| Crystal | Symmetry | System | Method | Volume [Å^3/atom] |
|---|---|---|---|---|
| Al4Pd5Ag | No. 123 | - | LDA | 14.0 |
| Ru2W2CN | No. 44 | - | r2SCAN | 12.0 |
| CsMgP | P4/nmm | - | SCAN | 29.0 |
| AlGa2As3 | No. 119 | (001) in-plane biaxial strain of +1% | PBEsol | 23.0 |
| HgCd3Se4 | No. 215 | - | HSE06 | 29.2 |
| Au4Y | No. 139 | - | HSE06 | 20.4 |
| NaIBr2 | No. 12 | - | PET-OMat-S (machine-learned potential) | 39.7 |
| Hg4CdSeTe4 | No. 160 | (11-20) in-plane biaxial strain of +3% | LDA | 33.4 |
| In4Mo | No. 229 | - | HSE06 | 25.6 |
| Cu2SiS3 | No. 44 | (010) in-plane biaxial strain of -2.25% | MS0 | 16.9 |
| CuBSSe | No. 24 | - | r2SCAN+D4 | 15.2 |
| Mg3STe2 | No. 44 | - | r2SCAN | 29.6 |
| Ga4BiAs3 | P-43m | - | PET-MAD-S 1.6 (machine-learned potential) | 25.0 |
| SnSi3 | No. 187 | - | PET-MAD-S 1.6 (machine-learned potential) | 23.6 |
| YKCs2Cl6 | No. 225 | - | optB88-vdW | 34.1 |
| ZrK2Br5I | No. 107 | - | r2SCAN | 36.0 |